Crystal & Space group & Method & Calculated band gap [eV] \\
\hline
Nb5CuB3 & I4/mcm & DFT-r2SCAN & 0.0 \\
La3Th3PaO13 & R3 & DFT-HSE06 & 5.0 \\
Co1 Mn1 O5 Y1 & P-1, triclinic & r2SCAN+U & 1.1 \\
Si8C7ONH & R3m, rhombohedral & DFT-r2SCAN & 1.4 \\
As1 Ca1 Na1 & F-43m, cubic & an optimally tuned hybrid with spin-orbit coupling & 2.9 \\
Fe4 Os1 & Fmmm, orthorhombic & DFT-r2SCAN & 0.0 \\
Cl6 Cu2 Re1 & P-3, trigonal & DFT-HSE06 & 2.2 \\
VMnCoGa & F-43m & DFT-r2SCAN & 0.0 \\